Simulation summary

- amorphous Mo-Ni-Co alloy (34 at.% Ni and 11 at.% Co, balance Mo): DFT (r2SCAN) (remark: a learned potential made the glass; some cells are partly ordered) harmonic phonon specific heat at 100 K 0.190 kJ/(kg K), harmonic phonon specific heat at 150 K 0.245 kJ/(kg K), harmonic phonon specific heat at 200 K 0.272 kJ/(kg K), harmonic phonon specific heat at 250 K 0.286 kJ/(kg K), harmonic phonon specific heat at 300 K 0.294 kJ/(kg K), harmonic phonon specific heat at 400 K 0.303 kJ/(kg K)
- amorphous Co-Fe-B alloy (19 at.% Fe and 18 at.% B, balance Co): DFT (r2SCAN) (remark: a learned potential made the glass) harmonic phonon specific heat at 500 K 0.475 kJ/(kg K), harmonic phonon specific heat at 600 K 0.483 kJ/(kg K)